{"compound": "PdCo₃", "space_group": "P6₃/mmc", "system": "(101̄0)-oriented surface, 8.9 Å thick film", "method": "r2SCAN", "total magnetic moment per atom [μB/atom]": 1.5}
{"compound": "Pt₃Co₈", "space_group": "C2/m", "system": "(100)-oriented surface, 11.7 Å thick film", "method": "vdW-DF2", "total magnetic moment per atom [μB/atom]": 1.4}
{"compound": "TiTl₂LiCl₆", "space_group": "P3̄m1", "system": "(101̄0)-oriented surface, 17.8 Å thick film", "method": "r2SCAN", "total magnetic moment per atom [μB/atom]": 0.1}
{"compound": "InRh₂Fe", "space_group": "Fm3̄m", "system": "(110)-oriented surface, 8.7 Å thick film", "method": "r2SCAN+rVV10", "total magnetic moment per atom [μB/atom]": 1.1}
{"compound": "ReCsCl₆", "space_group": "R3̄", "system": "(112̄0)-oriented surface, 9.3 Å thick film", "method": "PBEsol", "total magnetic moment per atom [μB/atom]": 0.2}
{"compound": "AlFe₂Cr", "space_group": "P4/mmm", "system": "(110)-oriented surface, 3.9 Å thick film", "method": "r2SCAN+SOC", "remark": "doubtful", "total magnetic moment per atom [μB/atom]": 0.5}
{"compound": "Mg4NiO5", "space_group": "C2/m", "system": "(100) surface, 4.3 Å film", "method": "vdW-DF2", "remark": "doubtful", "total magnetic moment per atom [μB/atom]": 0.1}
{"compound": "RbMgCrBr6", "space_group": "P312", "method": "HISS", "total magnetic moment per atom [μB/atom]": 0.3}